Computed values

Crystal & Space group & Case & Method & Remark & Result \\
\hline
Fe₃Pd₅ & Cmmm & moments aligned ferromagnetically & LAK & - & net magnetic moment μ 1.44 μB/atom \\
V2IrNi2Si4 & P3m1 & +2% uniaxial strain along [0001] & GGA-PBEsol & - & net magnetic moment μ 0.17 μB/atom \\
Ag₂CdS₂SeSnTe & Cm & - & HSE & - & mean atomic volume 27.7 Å³ per atom \\
Sn2NiF6 & P-3 & spins alternating (10-10) planes & HSE & - & calculated E_gap 4.70 eV \\
BaNi₂Sn₂Sr & Cm & +0.75% (001) biaxial strain & r²SCAN & - & length of lattice vector a 12.57 Å; b lattice parameter 4.451 Å; lattice constant c 5.845 Å; density 5.997 g/cm^3; mean NN distance 2.668 Å; smallest first-neighbour distance of barium 2.979 Å \\
HLuO & F4̄3m & - & HSE & doubtful: it includes the strain energy of another functional's geometry & formation enthalpy -2.38 eV/atom \\
CsNa₂Sb & Fm3̄m & - & GW (G₀W₀@HSE06) & - & calculated E_gap 1.76 eV \\
BCaLiN₂ & I4̄m2 & - & GGA-PBEsol & - & electron effective mass m* 0.54 m₀ \\
S₅TeW₂Zr & P3m1 & - & r²SCAN+D3(BJ)+SOC & - & mean density of states in a window of roughly ±0.2 eV centred on EF 0.226 states/eV per atom \\
Nb₃Ru₅Ti₂ & P4/mmm & - & PET-MAD-S 1.6 (machine-learned potential) & - & polycrystalline shear modulus in the Voigt-Reuss-Hill approximation 69.18 GPa; E_Hill 183.7 GPa; C11 281.0 GPa; C12 104.8 GPa; C13 139.0 GPa; C33 270.9 GPa \\
Al₄O₁₂Ti₂Zr & R3̄ & uniaxial strain ε = +1.5% along [112̄0] & r²SCAN & - & mean atomic volume 9.8 Å³ per atom \\
CoMoPt₂ & P4/mmm & - & v2-sregTM & - & mean density of states in a window of roughly ±0.2 eV centred on EF 1.073 states/eV per atom; average Fermi velocity 3.011 10⁵ m/s; spin polarisation in the vicinity of the Fermi level 25.54 %; highest spin moment of any atom 1.304 Bohr magnetons \\
trizinc diantimonide & P3̄m1 & - & OFR2 & - & calculated E_gap 0.00 eV \\
InTaF6 & R-3 & - & LDA & - & calculated E_gap 3.64 eV \\
C₁₈H₁₄O₂S₂ & P1̄ & at 1 GPa & HSEsol & - & calculated E_gap 1.21 eV \\
Br₆CaGe & Fm3̄m & - & HSE & - & mean atomic volume 38.9 Å³ per atom \\
Hf₂SSe₅Ta & Cm & - & MS-PBEl & doubtful: it includes the strain energy of another functional's geometry & formation enthalpy -1.13 eV/atom \\
KOS₂V₂ & P4/mmm & +1.6% (001) biaxial strain & GGA-PBEsol & - & mean density of states in a window of roughly ±0.4 eV centred on EF 0.372 states/eV per atom; highest spin moment of any atom 1.383 Bohr magnetons; ΔE vs. the undeformed cell 7.367 meV/atom; average in-plane stress (tensile positive) 4.171 GPa \\
ErO₈Rb₃V₂ & P3̄m1 & -1.2% (112̄0) biaxial strain & r²SCAN & not the ground state & highest spin moment of any atom 2.927 Bohr magnetons \\
H₆LiMnRb₂ & P3̄m1 & - & HSE & - & net magnetic moment μ 0.20 μB/atom \\
CuGaPtZn & F4̄3m & - & r²SCAN & - & mean atomic volume 13.7 Å³ per atom \\
Al₂As₃In & Cm & Cm atomic arrangement & HLE16 & - & mh* (harmonic average over directions) 0.228 m₀; median energy of optical transitions 4.583 eV \\
arsenic pentachloride & C2/m & at 1 GPa & HSE06+D3 & - & calculated E_gap 2.34 eV \\
SSn₂Te & Amm2 & - & r²SCAN+rVV10 & - & median energy of optical transitions 1.742 eV \\